Computed values

According to MACE-MPA-0 (machine-learned potential), NbVO5 (Cm, #8) ((010) in-plane biaxial strain of +2.4%) has a strain energy per atom of 7.918 meV/atom and a mean in-plane normal stress in the tension-positive convention of 3.545 GPa.